Computed values

compound	symmetry	measured	method	result
Pt5PbP(111)	P4/mmm	-	r²SCAN	work function Φ 4.73 eV
BaAu2O4	Cmmm	-	r2SCAN+rVV10	ρ 8.26 g/cm3; energy above the convex hull of competing phases 113 meV/atom; cohesion energy 4.18 eV per atom
KZrTe2	R-3m	-	r2SCAN+rVV10	cell volume per atom 31.0 Å³/atom
3-fold coordinated VO with a neighboring Sr atom in HfO2 for Δμ(O) = −2 eV	-	-	VASP (PBEsol, Makov-Payne)	first-electron trap depth 0.977 eV; relaxation energy for the first trapped electron 0.970 eV; BE 1.79 eV
SrNi4Al	Cmmm	-	r²SCAN	calculated Eg 0.00 eV
MgSnO3	Pnma	-	HSE06	calculated direct band gap 4.01 eV
NdNiIn	P-62m	-	r²SCAN	cell volume per atom 21.4 Å³/atom
OV⁰ in 3C-SiC at (−1.2, −1.2, 0)% strain	-	-	VASP (PBE, k-mesh)	E_ZPL 1.183 eV; Huang-Rhys factor S 1.53; radiative lifetime 52.7 ns
chalcopyrite ZnGeP2	I-42d	smallest direct gap 2.39 eV (300 K, reflectance spectra), density 4.04 g/cm³ (chalcopyrite, 298 K)	HSE06+D3	calculated direct band gap 1.97 eV; ρ 4.28 g/cm3; energy above the convex hull of competing phases -50 meV/atom
fcc lead	-	-	PBE	total magnetic moment per atom 0.00 Bohr magnetons per atom
Zn3S2Cl2	Pmmm	-	HSE06	calculated direct band gap 4.13 eV
SrBe3O4	P-62c	-	r²SCAN	formation enthalpy -2.99 eV per atom
wurtzite boron arsenide	-	-	the study of doping limits (r2SCAN, against HSE06's band edges)	p-type Fermi-level pinning energy above the valence-band maximum -1.28 eV; n-type doping limit below the CBM -0.04 eV
BaSrScAlPo5	Cmc21	-	r2SCAN+rVV10	cell volume per atom 35.5 Å³/atom
Cs3SbTe4	P1	-	r2SCAN+rVV10	formation enthalpy -0.83 eV per atom
Si:B ([B] = 10^20.4 cm⁻³) grown at 1000 °C	-	-	HSE (25% exact exchange in Si, 33% in Ge)	EA − EV 0.0283 eV